{"formula": "IrMnTiGe(110) slab", "sg": "F-43m, #216", "case": "10.5 Å slab", "xc": "PET-OMat-S (machine-learned potential)", "surface energy [J/m²]": 1.81}
{"formula": "Cr", "sg": "Pm-3n", "case": "Y substituting for Cr (12-fold site), 1 in 32", "xc": "OFR2", "density of states within about 0.4 eV of the Fermi level [states/eV per atom]": 0.922}
{"formula": "La2Ir", "case": "(10-10) film, about 11 Å thick, with Lu for the outermost La", "xc": "HSE06", "density of states within about 0.2 eV of the Fermi level [states/eV per atom]": 0.567}
{"formula": "CuPd2Hf(100) slab", "sg": "I4/mmm, #139", "case": "9.8 Å slab", "xc": "HSE06", "remark": "doubtful: it includes the strain energy of another functional's geometry", "surface energy [J/m²]": 2.00}
{"formula": "Ti7CN6", "sg": "C2/m", "xc": "r²SCAN+D3(BJ)-ATM", "density of states within about 0.4 eV of the Fermi level [states/eV per atom]": 0.386}
{"formula": "NbTa2ZrN4", "sg": "P4mm, #99", "case": "Hf replacing Zr (HfZr), 1-in-4 replacement", "xc": "r²SCAN+SOC", "density of states within about 0.4 eV of the Fermi level [states/eV per atom]": 0.379}
{"formula": "cesium selenide", "case": "slab cut parallel to the (010) plane, thickness ≈ 10 Å, Rb substituted for the outermost Cs", "xc": "HSEsol", "calculated band gap [eV]": 2.43}
{"formula": "Ba3In2Bi4", "sg": "C2/m", "xc": "r2SCAN", "volume [Å³ per atom]": 39.1}
{"formula": "GaInBAs3", "sg": "Imm2, #44", "case": "C replacing As (CAs) (next to 2 B), 1-in-15 replacement", "xc": "HSE06", "calculated widest gap near the Fermi level [eV]": 0.323, "calculated gap between filled and empty levels [eV]": 0.000}
{"formula": "vanadium(III) chloride", "sg": "P-31m, #162", "xc": "MS1", "calculated gap between filled and empty levels [eV]": 1.142}
{"formula": "Ba2Zn2O2SeTe", "sg": "P3m1", "xc": "HSE06", "formation energy [eV per atom]": -1.82}
{"formula": "Ge2SbTe2Se", "sg": "Pm, #6", "xc": "TM", "density of states within about 0.4 eV of the Fermi level [states/eV per atom]": 0.237}
{"formula": "BiSnInAu3", "sg": "R3, #146", "case": "neutral interstitial H (H_i), vs. pure elements, 24 atoms/cell", "xc": "PBEsol", "formation energy [eV]": 0.55}
{"formula": "Pt2CuAl", "sg": "P4/mmm", "case": "neutral He interstitial, 32-atom cell", "xc": "BEEF-vdW", "density of states within about 0.4 eV of the Fermi level [states/eV per atom]": 0.223}
{"formula": "AlInPSb(010) slab", "sg": "P21/m, #11", "case": "9.9 Å slab", "xc": "r²SCAN+SOC", "density of states within about 0.2 eV of the Fermi level [states/eV per atom]": 0.296}
{"formula": "L21 GaMnCo2", "case": "Bi replacing Mn (BiMn), 1-in-8 replacement", "xc": "r2SCAN", "lattice constant a [Å]": 5.755, "mean distance from the doped site to its 8 nearest neighbours [Å]": 2.541, "change in volume per atom [%]": 4.122}
{"formula": "CuPt2Y", "sg": "I4/mmm, #139", "xc": "PBEsol", "lowest optical phonon at the zone centre (negative if imaginary) [cm⁻¹]": 97.91}
{"formula": "Fe3Al", "sg": "I4/mmm", "case": "(100) surface, 6.0 Å film", "xc": "PBEsol+DMFT", "calculated band gap [eV]": 0.00, "measured": "bulk Fe3Al (Fm-3m): band gap = 0 eV (metallic, no gap)"}
{"formula": "CaY2Te3", "sg": "P-3m1", "case": "neutral Te-on-Ca antisite, 24-atom cell, from the pure elements", "xc": "r2SCAN", "formation energy [eV]": 2.69}
{"formula": "VMoW2Te8", "sg": "P3m1, #156", "case": "Bi replacing Te (Bi_Te) (site 3 of 8), 1-in-24 replacement", "xc": "PBEsol+DMFT", "largest lasting moment of a d shell in the paramagnet [μB]": 1.104, "largest instantaneous moment of a d shell [μB]": 2.174}
{"formula": "PtSnGe", "sg": "F-43m, #216", "xc": "optB88-vdW", "bulk modulus [GPa]": 89}
{"formula": "AuHf2N", "sg": "P63/mmc, #194", "case": "Ag replacing Au (AgAu), 1-in-8 replacement", "xc": "PBEsol", "density of states within about 0.4 eV of the Fermi level [states/eV per atom]": 0.475}
{"formula": "Mn3CrTe8", "sg": "R-3m, #166", "case": "isolated sheet, layer count 2", "xc": "SOGGA", "density of states within about 0.2 eV of the Fermi level [states/eV per atom]": 0.403, "spin polarisation near the Fermi level [%]": 37.11, "largest spin moment on one atom [μB]": 3.193}
{"formula": "A15 Nb3Pt", "sg": "Pm-3n", "case": "Y substituting for Pt, 1 in 8", "xc": "HSE06", "density of states within about 0.4 eV of the Fermi level [states/eV per atom]": 0.760}